Calculated properties

| formula | space group | theory | result |
|---|---|---|---|
| hexagonal ScPd<sub>6</sub>Si<sub>4</sub> | No. 187 | r²SCAN | interband ε2 (0.5 eV) 45; interband ε2 (0.75 eV) 41; interband ε2 (1 eV) 36; interband ε2 (1.25 eV) 24; interband ε2 (1.5 eV) 18; interband ε2 (2 eV) 16 |
| MgAl3Ge3 | R-3 | r²SCAN | interband ε2 (3 eV) 20; interband ε2 (5 eV) 8.7 |
| trigonal Mg<sub>6</sub>PdAg<sub>2</sub> | No. 164 | r²SCAN | interband ε2 (0.5 eV) 55; interband ε2 (0.75 eV) 18; interband ε2 (1 eV) 10; interband ε2 (1.25 eV) 14; interband ε2 (1.5 eV) 20; interband ε2 (2 eV) 21 |
| orthorhombic DyIrSi | No. 62 | r²SCAN | interband ε2 (3 eV) 13; interband ε2 (5 eV) 9.1 |
| hexagonal SrGaSn | No. 187 | r²SCAN | interband ε2 (0.5 eV) 1.2; interband ε2 (0.75 eV) 25; interband ε2 (1 eV) 15; interband ε2 (1.25 eV) 9.3; interband ε2 (1.5 eV) 9.9; interband ε2 (2 eV) 12 |
| orthorhombic YMgInGa | No. 47 | r²SCAN | interband ε2 (0.5 eV) 24; interband ε2 (0.75 eV) 22; interband ε2 (1 eV) 19; interband ε2 (1.25 eV) 24; interband ε2 (1.5 eV) 39; interband ε2 (2 eV) 31 |
| orthorhombic CaPdSb | No. 62 | r²SCAN | interband ε2 (0.5 eV) 28; interband ε2 (0.75 eV) 22; interband ε2 (1 eV) 13; interband ε2 (1.25 eV) 7.1; interband ε2 (1.5 eV) 5.0; interband ε2 (2 eV) 5.4 |
| tetragonal Mg<sub>3</sub>Pt<sub>4</sub>Ga | No. 139 | r²SCAN | interband ε2 (0.5 eV) 22; interband ε2 (0.75 eV) 29; interband ε2 (1 eV) 25; interband ε2 (1.25 eV) 18; interband ε2 (1.5 eV) 16; interband ε2 (2 eV) 15 |
| monoclinic Rh<sub>2</sub>Al<sub>9</sub> | No. 14 | r²SCAN | interband ε2 (0.5 eV) 59; interband ε2 (0.75 eV) 40; interband ε2 (1 eV) 40; interband ε2 (1.25 eV) 41; interband ε2 (1.5 eV) 35; interband ε2 (2 eV) 28 |
| tetragonal SrScGa<sub>2</sub> | No. 123 | r²SCAN | interband ε2 (0.5 eV) 31; interband ε2 (0.75 eV) 15; interband ε2 (1 eV) 14; interband ε2 (1.25 eV) 19; interband ε2 (1.5 eV) 26; interband ε2 (2 eV) 21 |
| orthorhombic Ni<sub>2</sub>Ir | No. 71 | r²SCAN | interband ε2 (0.5 eV) 95; interband ε2 (0.75 eV) 88; interband ε2 (1 eV) 70; interband ε2 (1.25 eV) 53; interband ε2 (1.5 eV) 46; interband ε2 (2 eV) 29 |
| tetragonal Mg<sub>6</sub>PdSn | No. 123 | r²SCAN | interband ε2 (3 eV) 9.1; interband ε2 (5 eV) 2.5 |
| orthorhombic Zr<sub>5</sub>Ge<sub>2</sub>Si<sub>2</sub> | No. 64 | r²SCAN | interband ε2 (3 eV) 14; interband ε2 (5 eV) 10 |
| cubic Y<sub>6</sub>Mg<sub>23</sub>Ga | No. 225 | r²SCAN | interband ε2 (3 eV) 8.1; interband ε2 (5 eV) 3.0 |
| monoclinic Sr<sub>2</sub>AuSn | No. 11 | r²SCAN | interband ε2 (0.5 eV) 13; interband ε2 (0.75 eV) 12; interband ε2 (1 eV) 15; interband ε2 (1.25 eV) 14; interband ε2 (1.5 eV) 25; interband ε2 (2 eV) 13 |
| trigonal Hg3UF6 | #162 | r²SCAN+rVV10 | interband ε2 (3 eV) 0.33; interband ε2 (5 eV) 0.54 |